DFT results

DFT (PBEsol) gives monoclinic Na4PdPtAs4 in No. 12 (remark: doubtful: it includes the strain energy of another functional's geometry) an energy of mixing ΔE_mix (reference states: Na2PdAs2 and Na2PtAs2, both in space group Cmcm) of 3.436 meV/atom.